PBEsol predicts that a substitutional Ru impurity at the Os site in α-osmium tetraphosphide (1 of 6 replaced) has an energy of substitution of -0.36 eV.